Simulation summary

V_O–N complex near the a-HfO2/a-SiO2 interface, model 2, in the amorphous HfO2, 1.0 Å away from interface 1 by HISS (remark: one site in one model; a lower structure may be missing; not checked against measurements) → energy released on binding a free N atom, with the defect in charge state +2 both before and after 1.99 eV, Eb(N) at EF = midgap of a-HfO2 (vs. free N atom, Eb > 0 means bound) 3.95 eV
ScF3(100), fivefold site, reaction Sc* + 3 F* + 2 CH3CN(g) → Sc vacancy + ScF3(CH3CN)2(g) at a top Sc atom (originally bonded to 5 F), 1.62 nm² surface cell by rev-vdW-DF2//r2SCAN+rVV10 (remark: not checked against measurements; includes a rearrangement of the surface; the vacancy's form may be peculiar to r2SCAN+rVV10) → overall reaction energy per atom removed 3.23 eV
amorphous Al2O3 on an amorphous InGaZnO4 substrate, O atom (bonded to 2 Al at 1.72 Å with an angle of 133°; 2.8 Å from the defect's centre; 2.1 Å into the amorphous Al2O3 from the interface) at an O vacancy with added N (charge -1; 1.8 Å into the amorphous Al2O3 from the interface) in a stack by PBEsol ΔSCF on HSE06 geometries (remark: atoms' shifts narrowly missed their lab check; one small model of the interface) → ΔBE(O 1s) vs. the interior mean of defect-free amorphous Al2O3 -1.57 eV, initial-state component of the O 1s binding-energy shift, referenced to the average peak position inside the pristine a-Al2O3 -1.30 eV, O 1s binding energy shift arising from final-state effects, relative to the average line inside the amorphous Al2O3 in the absence of the defect -0.27 eV
SiO2/4H-SiC(11-20), Si atom (bonded to 2 O at 1.64 to 1.69 Å, 1 C at 1.86 Å and 1 Si at 2.48 Å; 1.5 Å from the defect's centre; 0.6 Å into the amorphous SiO2 from the interface) at an O vacancy (charge 0; 1.7 Å into the amorphous SiO2 from the interface) in a stack by PBEsol ΔSCF on HSE06 geometries (remark: atoms' shifts narrowly missed their lab check; one small model of the interface; the frozen core made Si's shifts 12% too large in test molecules) → defect-induced shift in the Si 2p binding energy of the same atom -0.75 eV, Si 2p initial-state shift referenced to the same atom without the defect -0.16 eV, final-state contribution to the Si 2p core-level shift relative to the same atom without the defect -0.59 eV
unpassivated a-HfO2, recoil ejection of O from the surface, 1.19 nm² slab at 0 K, O launched along the outward normal from 2.20 Å below the top atom, 4 bonds to substrate Hf by r2SCAN (remark: not checked against measurements; a learned potential made the glass) → vertical dissociation energy for removing a neutral oxygen atom at fixed geometry 9.44 eV
diffusion of the pair of substitutional Cu and a vacancy on Al sites along the Σ5 (310)[001] symmetric tilt grain boundary in CsCl-type IrAl by RPBE (remark: not checked against measurements) → ΔE_seg (reference: same defect in bulk IrAl, negative = segregation favored) 0.49 eV
Hf0.5Zr0.5O2 (polar orthorhombic Pca2₁) doped with Li on 6.25% of the cation sublattice and charge-balanced by vacancies on 4.69% of O sites, 0 GPa, Hf15Zr15Li2O61 quasirandom supercell, single configuration, single domain, 1-axis on the long axis, 3-axis on the polarization vector as defined from cubic fluorite by HSE06 (remark: not checked against measurements; the polar phase is strongly distorted) → e31 0.71 C m⁻², e32 -1.14 C m⁻², e15 0.14 C m⁻², e24 0.75 C m⁻²
transition state for the gas-phase ligand-exchange reaction SiH2I2 + SiF4 → SiHFI2 + SiHF3, singlet pathway by ωB97X-D3(BJ) → d(Si–H) of the forming bond 1.61 Å, Mayer bond order of the developing silicon–hydrogen bond 0.53
α-cristobalite SiO2 (101) with silanol number αOH = 4.9 nm⁻² (single silanols), Sr atom (bonded to 10 C, and to 3 O of the surface) of intact adsorbed SrCp2, coverage = 0.61/nm2 by HSE06 ΔSCF on r2SCAN+rVV10 geometries (remark: not checked against measurements) → core-level Sr 3d5/2 binding-energy shift (relative to Sr bonded to 10 C in gaseous SrCp2) -1.32 eV
tetragonal SrTiO3(001) (SrO termination), clean at the outset, after O→Br exchange of 2.5 O per nm² with 2 Br per O removed, removal of one surface atom as SrBr2(g), 1.21 nm² surface cell by HSE06//r2SCAN+rVV10 (remark: not checked against measurements; a rebuilt layer, which a real surface needn't reach; an upper bound) → energy of removal at the most favourable site found, using surface ligands where any are needed 2.90 eV
a shorted capacitor of wurtzite Al0.67Sc0.33N (0001) between Ti-ended TiN(111) electrodes, 8 cation planes thick, ordered alloy with zigzag chains of the rarer cation, rock-salt TiN strained to fit the film, abrupt single-domain model, with Sc in place of all the outermost cations at its top interface, polarized away from the top interface, at the interface that the polarization points toward by r2SCAN+rVV10 (remark: not checked against measurements; the electrode is strained by up to 5.6%) → Sc(film)–Ti(electrode) contacts per unit interface area 25.3 per nm², shortest Sc(film)–Ti(electrode) distance 2.77 Å, avg. contact length, film Sc to electrode Ti 3.69 Å, Al(film)–Ti(electrode) contacts per unit interface area 21.7 per nm², shortest Al(film)–Ti(electrode) distance 3.01 Å, avg. contact length, film Al to electrode Ti 3.03 Å
HfZrO4 in Pc, No. 7, Si–Sc defect pair (Si_{Hf}–Sc_{Hf}), polar orthorhombic phase, Hf and Zr in alternate (001) planes, charge 0, spin 1/2, about C1 symmetry, nucleus: O with 1 Si at 1.76 Å, 1 Zr at 2.50 Å and 1 Sc at 2.80 Å, with the most spin by r2SCAN on HSE06 geometries (remark: a lower, rearranged state exists) → e²qQ/h for ¹⁷O -10.2 MHz, atomic spin population (Voronoi partitioning) 0.684 electrons
hydroxylated wurtzite ZnO(10-10) with 3.0 terminal OH, 3.0 bridging OH and 3.0 H2O per nm², Al atom (in AlCl2; bonded to 2 Cl, and to 2 O of the surface) of the adsorbed product of the step O-H* + AlCl3 → O-AlCl2* + HCl, coverage = 0.75/nm2 by HSE06 ΔSCF on r2SCAN+rVV10 geometries (remark: its lab check passed, but had no case like this; its calibration, in a metal, may not carry over; the product may have lower forms) → EB(Al 2p3/2) (adsorbate-free surface E_vac = 0, calibrated to one experimental line) 79.24 eV
non-crystalline GeS2, one H2O molecule, at the top of the barrier in one periodic cell's bottleneck, closest contact 2.76 Å between H of the gas and S of the glass, opening centred 2.97 Å from the nearest atom of the undisturbed structure by r2SCAN+rVV10 (remark: a learned potential made the glass; what the saddle joins is unconfirmed; the top is approximate, as no saddle converged) → ω_harm of the guest (highest mode, fixed host) 3850 cm-1, 2nd highest harmonic eigenfrequency of the guest with the glass immobilised 3750 cm-1, 3rd highest guest harmonic frequency in the frozen-host approximation 1590 cm-1, 4th highest harmonic frequency of the guest (host atoms fixed) 200 cm-1, 5th highest harmonic frequency of the guest (host atoms fixed) 150 cm-1, 6th highest harmonic frequency of the guest (host atoms fixed) 140 cm-1
anatase TiO2 with 4 P for Ti and 1 Ti vacancy in 12 formula units, lowest arrangement found, stress-free by r2SCAN+rVV10 (remark: this method missed its lab check; the rutile cell is partly reconstructed; the anatase cell is partly reconstructed; these methods wrongly put other TiO2 phases below rutile) → total-energy difference (this phase minus rutile) 92.8 meV per formula unit
wurtzite AlN in P63mc, Ti on Al's site next to interstitial H, charge -1, spin 1/2, about Cs symmetry, nucleus: Al with 4 N at 1.85 to 1.91 Å, 3.22 Å from the atom with the most spin by r2SCAN on HSE06 geometries (remark: the isotropic part lacks core polarization) → ²⁷Al isotropic hyperfine coupling constant 11.8 MHz, ²⁷Al dipolar hyperfine coupling b (A∥ = a_iso + 2b) 1.07 MHz